When a single interstitial Mo atom in a-GeS2 (net charge +1, mean of the cells) is calculated with r²SCAN (remark: not checked against measurements; a learned potential made the glass; the guest binds to a flaw of the glass in some cells; a lower path may be missing; charge or spin leaves the guest in some cells), the migration barrier over 10 Å from the lowest-energy site is 2.62 eV.
When an extra La atom in amorphous HfO2 (charge +3, mean over cells) is calculated with r²SCAN (remark: not checked against measurements; a learned potential made the glass; a lower path may be missing), the migration barrier over 10 Å from the lowest-energy site is 5.95 eV.